Calculated properties

Q: What does RPBE on rescaled r2SCAN geometries give for an unsupported (100) film with a thickness of 1.02 nm, made of Al3Sc in Pm-3m (5 atomic layers, Al-terminated on both sides, ordered Cl adlayer of 6 atoms/nm² on the top surface, T = 300 K, transport along [011]) (remark: not checked against measurements)?
A: The ballistic conductance per unit width at E − E_F = -0.2 eV is 6.24 G₀/nm, the ballistic conductance per unit width at E − E_F = -0.1 eV is 5.69 G₀/nm, the ballistic conductance per unit width at E − E_F = +0.1 eV is 6.56 G₀/nm and the ballistic conductance per unit width at E − E_F = +0.2 eV is 6.65 G₀/nm.

Task: estimate the B3LYP-D4/C-PCM with no outer waters result for the [WO3F(OH)]²⁻ dianion in the aqueous phase (distorted trigonal bipyramidal, singlet).
Answer: highest harmonic vibrational frequency 3778 cm^-1